Task: estimate the HSE result for HgCdZn2As8 in C222, no. 21 (remark: doubtful: it includes the strain energy of another functional's geometry).
Answer: formation energy -0.12 eV/atom